DFT results

Task: estimate the DFT-r2SCAN result for MoTiSiC3 (space group P3m1, trigonal).
Answer: DOS within ~0.2 eV of E_F 0.396 states/eV per atom

Task: estimate the DFT-PBEsol result for ZnSnO3 (space group Amm2) (remark: doubtful).
Answer: hole effective mass (harmonic mean over directions) 1.426 m_e

Q: What does SevenNet-l3i5 (machine-learned potential) give for Ti4C3Si (space group Pmm2, orthorhombic) (remark: doubtful: it relaxed to a cell whose proportions differ from the given one's by over 8%)?
A: The compression modulus is 145 GPa.

Q: What does BEEF-vdW give for ScAl2N3 (space group I-4m2, tetragonal) (+1% strain applied along the [001] axis)?
A: The strain energy per atom is 0.509 meV/atom and the applied uniaxial stress (σ > 0 for tension) is 1.435 GPa.

Task: estimate the PBEsol+SOC result for HfPt2Si2 (space group I4/mmm, tetragonal).
Answer: DOS within ~0.2 eV of E_F 0.588 states/eV per atom

Task: estimate the SevenNet-0 (machine-learned potential) result for PdAu2Sn4 (space group R-3m) (remark: doubtful: it relaxed to a cell whose proportions differ from the given one's by over 8%).
Answer: formation enthalpy -0.3 eV atom⁻¹

Task: estimate the r2SCAN+SOC result for SrCuZn2Ga (space group Imm2, orthorhombic).
Answer: DOS within ~0.2 eV of E_F 0.472 states/eV per atom

Task: estimate the SevenNet-0 (machine-learned potential) result for Ag3HfF7 (space group Cm) (remark: without LO-TO splitting).
Answer: ω_max(Γ) 517 cm^-1